Computed values

A neutral Ge vacancy in Co2GaGe [Fm-3m] (32-atom cell) was studied in LDA (remark: doubtful), where its total magnetization of the cell equals 5.538 μ_B. The (11-20) surface of Cs3RbNa2As2 [P3m1] (10.8 Å film) was studied in PBEsol, where its E$_{surf}$ equals 0.3 J m-2. the vanadium tungsten nitride V$_2$W$_3$N$_5$ [No. 187] was studied in r2SCAN+D3(BJ), where its DOS within ~0.4 eV of E$_F$ equals 0.376 states/eV per atom. Within PBEsol, Y3NiGa3Sn2 [P-62m] (remark: without LO-TO splitting) is found to have a highest phonon wavenumber at q = 0 (without LO–TO splitting) of 199 cm-1. the Co-Cu-Ag-Al compound Co$_4$Cu$_5$AgAl$_4$ [No. 2] was studied in PBEsol, where its average volume per atom equals 12 A^3/atom. Tl$_2$HfCl$_4$Br$_2$ [No. 12] was studied in DD-RSH-CAM, where its calculated band gap equals 5.1 eV. Within r2SCAN, the neutral tin vacancy (VSn) (site 3 of 3) in Sn$_5$STe$_4$ [No. 12] (supercell of 30 atoms) is found to have a mean outward displacement of first-shell atoms from the defect site of -0.014 Å and a greatest distance moved by any host atom of 0.355 Å. Within HSE06, the neutral phosphorus vacancy (VP) (next to 2 Al and 2 In) in indium aluminum phosphide In$_2$Al$_3$P$_5$ [No. 119] (supercell of 30 atoms) is found to have a calculated max. energy gap near E$_F$ of 1.302 eV and a calculated energy gap between occupied and unoccupied states of 0.000 eV. The (100) surface of KLiCrO4 [I-4] (11.0 Å film) was studied in PET-MAD-S 1.6 (machine-learned potential), where its E$_{surf}$ equals 0.2 J m-2. A neutral Hg-on-Cd antisite (next to 1 Se and 3 Te) in Cd2Hg2Se3Te [P3m1] (32-atom cell, from the pure elements) was studied in HSE06 (remark: doubtful: it includes the strain energy of another functional's geometry), where its energy of formation equals 0.8 eV. Within PBEsol, Ti$_2$CoNiPt$_4$Al$_4$ [No. 8] is found to have a G$_{Hill}$ of 76.95 GPa, a VRH Young's modulus of 203.5 GPa, a maximum zone-centre vibrational frequency of the computational cell of 400.6 cm-1, a mixing enthalpy with respect to Amm2 TiCoPt$_2$Al$_2$ and Amm2 TiNiPt$_2$Al$_2$ of -0.172 meV/atom, a Poisson's ratio from the Hill-averaged bulk and shear moduli of 0.322 and an aggregate compressional wave velocity V$_P$ of 5.175 km/s. Sr$_2$GeN$_2$(110) surface [No. 64] (4.8 Å thick film) was studied in rev-vdW-DF2, where its CBM depth below vacuum equals 2.0 eV. Within PBEsol, As substituting for Ti in delta′-Ti2N [I41/amd] (1 in 20) is found to have an energy of substitution of 3.4 eV. Tantalum incorporated on the niobium sublattice (TaNb) in Nb-W-Co compound Nb$_2$WCo$_9$ [No. 123] (1 in every 8 substituted) was studied in HSE06, where its DOS within ~0.4 eV of E$_F$ equals 0.489 states/eV per atom. Within PBEsol, Ta3Mo2Fe [P4/mmm] is found to have a bulk modulus B of 242 GPa. A (001)-oriented surface of scandium gallium aluminum oxide ScGa$_2$AlO$_6$ [No. 15] (7.7 Å thick film) was studied in HISS (remark: doubtful: it includes the strain energy of another functional's geometry), where its E$_{surf}$ equals 1.6 J m-2.